DFT results

rhombohedral MgZnTi2O6 [R3, no. 146], compare: mixture
functional: PBEsol against the same mixture
E(compound) − E(competing-phase mixture) in PBEsol: 4 meV atom⁻¹

orthorhombic Ca2SiB7 [Pmc21, no. 26], compare: mixture
functional: PBEsol against the same mixture
E(compound) − E(competing-phase mixture) in PBEsol: 8 meV atom⁻¹

hexagonal Ba3Y2UO9 [P63/mmc, no. 194], compare: mixture
functional: PBEsol against the same mixture
E(compound) − E(competing-phase mixture) in PBEsol: 68 meV atom⁻¹

trigonal Ta2CN2 [P-3m1, no. 164], compare: mixture
functional: PBEsol against the same mixture
E(compound) − E(competing-phase mixture) in PBEsol: 389 meV atom⁻¹